[PET-MAD-S 1.6 (machine-learned potential)] In5As4Sb (R3m), [11-20] axis strained uniaxially by +0.75% (remark: without LO-TO splitting): highest-frequency Γ mode without LO–TO splitting = 224 1/cm
[r2SCAN] orthorhombic WO3 (Pbcn) (remark: without LO-TO splitting): highest-frequency Γ mode without LO–TO splitting = 1077 1/cm
[HSE06] Pb2ZrNbO6 (R3m) (remark: doubtful: a missing or small moment may come from starting with too little spin, or none; without LO-TO splitting): highest-frequency Γ mode without LO–TO splitting = 762 1/cm
[MACE-MPA-0 (machine-learned potential)] MgCd3Hg2Te6 (P3m1), +3.6% strain along [1-100], no Poisson relaxation (remark: without LO-TO splitting): highest-frequency Γ mode without LO–TO splitting = 230 1/cm
[r²SCAN+D3(BJ)] K2CsSbO4 (I-4) (remark: without LO-TO splitting): highest-frequency Γ mode without LO–TO splitting = 719 1/cm
[PBEsol] SrHSI (P63mc), on the lattice of SrHSBr (remark: doubtful: it relaxed to a cell whose proportions differ from the given one's by over 8%; without LO-TO splitting): highest-frequency Γ mode without LO–TO splitting = 2586 1/cm
[PBEsol] Ba2LaFeO6 (Fm-3m) (remark: not the ground state; without LO-TO splitting): highest-frequency Γ mode without LO–TO splitting = 717 1/cm
[PET-OMat-S (machine-learned potential)] CaCuIn2 (Cmcm), under 1 GPa (remark: without LO-TO splitting): highest-frequency Γ mode without LO–TO splitting = 179 1/cm
[PET-OMAD-S (machine-learned potential)] Pt2Ge2TeS (P2_1), under 5 GPa (remark: without LO-TO splitting): highest-frequency Γ mode without LO–TO splitting = 309 1/cm
[HSE03] MoAl5 (Amm2) (remark: without LO-TO splitting): highest-frequency Γ mode without LO–TO splitting = 356 1/cm
[PBEsol] RbMg4P2Sb (P4/mmm) (remark: without LO-TO splitting): highest-frequency Γ mode without LO–TO splitting = 327 1/cm
[PET-OMat-S+D3(BJ) (machine-learned potential)] Zn4Sn3GeN8 (P1) (remark: without LO-TO splitting): highest-frequency Γ mode without LO–TO splitting = 679 1/cm
[SevenNet-0 (machine-learned potential)] Hf2WSi6 (C222) (remark: without LO-TO splitting): highest-frequency Γ mode without LO–TO splitting = 367 1/cm
[PBEsol] Ba2SrSnO (P4/mmm) (remark: without LO-TO splitting): highest-frequency Γ mode without LO–TO splitting = 202 1/cm
[r2SCAN] Ga5AlN6 (Cmmm) (remark: without LO-TO splitting): highest-frequency Γ mode without LO–TO splitting = 658 1/cm
[PBEsol] delta-AuSn (P63/mmc), +0.5% uniaxial strain along [0001] (remark: without LO-TO splitting): highest-frequency Γ mode without LO–TO splitting = 159 1/cm
[r2SCAN] V3Au2 (I4/mmm) (remark: without LO-TO splitting): highest-frequency Γ mode without LO–TO splitting = 319 1/cm
[PBEsol] Pb5SeTe4 (C2/m), +2% biaxial strain parallel to (010) (remark: without LO-TO splitting): highest-frequency Γ mode without LO–TO splitting = 114 1/cm
[PET-OMAD-S (machine-learned potential)] MoPt2 (Immm), [010] axis strained uniaxially by -2% (remark: without LO-TO splitting): highest-frequency Γ mode without LO–TO splitting = 194 1/cm
[HSE06] GeP2 (Pa-3) (remark: without LO-TO splitting): highest-frequency Γ mode without LO–TO splitting = 496 1/cm
[MACE-MPA-0 (machine-learned potential)] HfZr2N (C2) (remark: without LO-TO splitting): highest-frequency Γ mode without LO–TO splitting = 475 1/cm
[PBEsol] CdZrCu4 (F-43m) (remark: without LO-TO splitting): highest-frequency Γ mode without LO–TO splitting = 319 1/cm
[HSE06] ScPtAg2 (P4/mmm), at 10 GPa (remark: without LO-TO splitting): highest-frequency Γ mode without LO–TO splitting = 228 1/cm
[PBEsol] In3Ga5P2As6 (R3m), under 2 GPa (remark: without LO-TO splitting): highest-frequency Γ mode without LO–TO splitting = 359 1/cm